DFT results

| compound | symmetry | theory | ρ$_{calc}$ [g/cc] | average distance from each atom to its closest neighbor [Å] | lattice parameter along the a axis [Å] | c [Å] | average nearest-neighbor distance at the 3-coordinate Se site [Å] |
|---|---|---|---|---|---|---|---|
| tetragonal Cd$_2$GeSe$_4$ | I-42m | r2SCAN | 5.056 | 2.452 | 6.170 | 10.58 | 2.565 |